At the hybrid DFT (HSE06) level, the point defect Mn(Zn) in alpha-zinc pyrovanadate in #15 shows a (2+/1+) defect level above the top of the valence band of 0.42 eV, a (2+/1+) defect level below the bottom of the conduction band of 3.62 eV, a (1+/0) defect level above the top of the valence band of 2.20 eV and a (1+/0) defect level below the bottom of the conduction band of 1.83 eV.

According to hybrid DFT (HSE06), Ge(Si)–Siᵢ in silicon has a metastable (2+/1+) defect level above the top of the valence band of 0.72 eV, a metastable (2+/1+) defect level below the bottom of the conduction band of 0.42 eV, a metastable (1+/0) defect level above the top of the valence band of 0.53 eV and a metastable (1+/0) defect level below the bottom of the conduction band of 0.62 eV.

At the r2SCAN+rVV10 level, the (010) face of Ba₂Bi₂O₂S₃ in #12 (S (out of Ba₂Bi₂O₂S₃) termination above Ba₂Bi₂O₂S₂ (out of Ba₂Bi₂O₂S₃) and Ba₂Bi₂O₂S₃, from the bulk band edges) shows a VBM depth below vacuum of 4.92 eV.

According to DFT (r2SCAN), a chemically disordered alloy of Al₂.₅Co₁.₅C₃ in #166 (remark: One of its two starts of the spins gave no result, and may have been far lower, so its energies are only upper limits) has an avg. NN spacing (Al–C) of 2.04 angstrom and an avg. NN spacing (Co–C) of 2.00 angstrom.

At the r2SCAN+rVV10 level, KScGe₂Br₈ in #2 shows a first-neighbor distance r(Ge–Br) of 2.45 angstrom, a first-neighbor distance r(Sc–Br) of 2.58 angstrom and a first-neighbor distance r(K–Br) of 3.19 angstrom.

According to r2SCAN with HSE06 band edges, the point defect La(Ca) in Ca₂Mg₂GeSi in #99 (Wyckoff position 1a (0, 0, 0)) has a (1+/0) defect level above the top of the valence band of 0.48 eV and a (1+/0) defect level below the bottom of the conduction band of 0.01 eV.

At the r2SCAN+rVV10 level, the (110) face of Cs₂P₃ in #69 (Cs termination above 2 P, from the bulk band edges) shows an electron affinity χ of 1.70 eV.

According to hybrid DFT (HSE06), V(La)–V(O) in hexagonal lanthanum oxide (remark: the host may rearrange around v_La–v_O(+2); a lower state of v_La–v_O(+2) may be missing; the host may rearrange around v_La(0)) has a binding energy E_b ((V(La)-V(O))²⁺ from V(La)⁰ + V(O)²⁺, positive = bound) of 0.92 eV.

At the DFT (r2SCAN) level, a random alloy of SrHf0.5Ru0.5O3 in I4/mcm (remark: The cell didn't keep the structure that is given, since the atoms of one kind of site moved 0.26 Å together, so its values are those of a distorted form) shows a mean atomic volume of 12.9 Å³ per atom.

According to hybrid DFT (HSE06), a chemically disordered alloy of GaSbAs (As content 88.9%) in #216 has an energy separation between the VBM and the lowest conduction band at the L point of 1.61 eV.

According to DFT (r2SCAN), the (10-11) surface of Cu in R-3m (ending in Cu over Cu and Cu) has a surface energy per unit area of 1.64 J m-2. When Cu (Fm-3m) is measured, the mean surface energy is 1.65 J/m² (solid-vapour).

At the r2SCAN+rVV10 level, the neutral point defect V(Ba) in C₂H₆BaN₈O₄ in #15 (Ba-rich growth conditions) shows a ΔE_f of 10.78 eV.

According to r2SCAN+rVV10 with HSE06 band edges, Cd vacancy in Mg3CdTe4 in P-4m2 (in the growth that favours it most) (remark: further charges may be stable) has a formation energy (E_F = E_g/2) of 1.35 eV.

At the hybrid DFT (HSE06) level, N(O)–N(O) in cubic scandium oxide in #206 shows a binding energy E_b ((N(O)-N(O))³⁺ from N(O)¹⁺ + N(O)²⁺, positive = bound) of 3.79 eV, a binding energy E_b ((N(O)-N(O))²⁺ from N(O)⁰ + N(O)²⁺, positive = bound) of 3.89 eV, a binding energy E_b ((N(O)-N(O))¹⁺ from N(O)⁰ + N(O)¹⁺, positive = bound) of 2.99 eV and a binding energy E_b ((N(O)-N(O))²⁻ from N(O)¹⁻ + N(O)¹⁻, positive = bound) of -0.26 eV.

According to r2SCAN+rVV10, the (102) face of CdZnTe₂ in #122 (Te termination above Cd₂Zn₂Te₂) has a surface energy per unit area of 0.40 J m-2.

At the r2SCAN+rVV10 level, HfZrSe₄ in #12 shows a monolayer IP of 5.94 eV, a monolayer electron affinity of 5.10 eV, a layer thickness d (between outermost atomic centres) of 3.13 angstrom, a monolayer strain on release from the crystal of 0.0 %, a bulk interlayer spacing of 6.35 angstrom and a shortest distance between atoms in adjacent layers of 3.89 angstrom.

According to r2SCAN with HSE06 band edges, the point defect Tb(Mg) in MgBeO₂ in #33 (in the growth regime where the defect forms most readily) (remark: further charges may be stable) has a formation energy (E_F = E_g/2) of 0.01 eV.

At the r2SCAN with HSE06 band edges level, the point defect Mg(Ga) in Ga₂GeSe in #122 (in the growth regime where the defect forms most readily) shows a defect formation energy ΔH_D,q (q = 0, E_F = E_V) of 1.89 eV and a defect formation energy ΔH_D,q (q = -1, E_F = E_V) of 2.18 eV.

At the r2SCAN with HSE06 band edges level, Mg vacancy in Mg2SeS in P3m1 (site 1a at 0 0 0, in the growth that favours it most) shows a formation energy (E_F = E_g/2) of 1.86 eV.

At the r2SCAN with HSE06 band edges level, the point defect N(O) in tausonite (strontium titanate) (in the growth regime where the defect forms most readily) (remark: The perfect crystal gains by a distortion that a defect or a carrier set off in another calculation, so it is probably unstable at 0 K, and these numbers are for the undistorted form) shows a defect formation energy ΔH_D,q (q = +3, E_F = E_V) of -2.11 eV, a defect formation energy ΔH_D,q (q = +2, E_F = E_V) of -1.02 eV, a defect formation energy ΔH_D,q (q = 0, E_F = E_V) of 2.14 eV and a defect formation energy ΔH_D,q (q = -1, E_F = E_V) of 3.55 eV.

According to r2SCAN with HSE06 band edges, the point defect V(O) in BaBi₂O₆ in #162 has a zero-phonon line energy E_ZPL for capture of a hole by the defect with charge +1 of 1.75 eV, a reorganization energy for hole capture by the q = +1 defect of 0.82 eV, a mean phonon energy ħω for hole capture at q = +1 of 42 meV, a lower bound to the Huang-Rhys S factor for hole capture at a centre in charge state +1 of 19.5, a classical barrier height E_b for nonradiative h⁺ capture at q = +1 of 0.26 eV and an E_em (radiative h⁺ capture, initial charge +1) of 0.93 eV.

According to DFT (r2SCAN), N(P)–P(In) in indium phosphide has a metastable (2+/1+) defect level above the top of the valence band of 0.52 eV and a metastable (1+/0) defect level above the top of the valence band of 0.26 eV.

According to r2SCAN+rVV10 with HSE06 band edges, the point defect Eu(Zn) in Zn₂TeSe in #8 (under growth conditions most conducive to the defect, on the 2a site at (0.75, 0, 0.22)) (remark: further charges may be stable) has a defect formation energy ΔH_D,q (q = 0, E_F = E_V) of 1.52 eV.

At the r2SCAN+rVV10 level, the (100) surface of Ge2TeSe in Pmc21 (ending in half a plane of GeTe over GeSe) shows a surface energy per unit area of 0.44 J m-2.